Li3Nb4VO12 (lithium niobium vanadium oxide) (space group P1); r2SCAN+U; resistivity–mean free path product along the worst axis 75.2 ×10⁻¹⁶ Ω m²; spin polarization P of the electric current -97 %
Zr4C2TeSe (space group P-6m2); DFT (r2SCAN); distance between the nearest zirconium and carbon atoms 2.35 Å; distance between the nearest zirconium and selenium atoms 2.81 Å; distance between the nearest zirconium and tellurium atoms 2.96 Å